## Ca2RhPt3Ga4 (P-4m2), neutral Pt vacancy (4-fold site), 30-atom cell, from the pure elements
r²SCAN results
E$_{form}$: 2.21 eV